{"compound": "otherwise H-covered Si(110)", "system": "band of the scissor of SiH2 bonded to two Si (one mode per cell) at the reacting site after the step Si2H6(g) → Si2H5* + H* (at two bonded surface atoms (bare Si and bare Si)), 1.3 nm² cell", "method": "rev-vdW-DF2", "remark": "not checked against measurements; the product may have lower forms", "IR intensity per cell with the field normal to the surface [km/mol]": 7.7}